First-principles data

| Compound | Symmetry | Method | Remark | Result |
|---|---|---|---|---|
| PdPbCl6 | R-3m, #166 | PBEsol | doubtful: two programs disagree under PBEsol | average high-frequency dielectric constant 5.893; isotropically averaged refractive index n(λ → ∞) 2.428 |
| Rb2AsI5 | I4mm, #107 | PBEsol | - | average high-frequency dielectric constant 4.620; isotropically averaged refractive index n(λ → ∞) 2.150; double refraction (ne − no) -0.295 |
| Na2S2O5 | P21/m, #11 | r2SCAN | - | average high-frequency dielectric constant 2.532; isotropically averaged refractive index n(λ → ∞) 1.591 |
| Sr4ZnCdP2As2 | Pm, #6 | r2SCAN+D3(BJ) | doubtful | average high-frequency dielectric constant 8.555; isotropically averaged refractive index n(λ → ∞) 2.925 |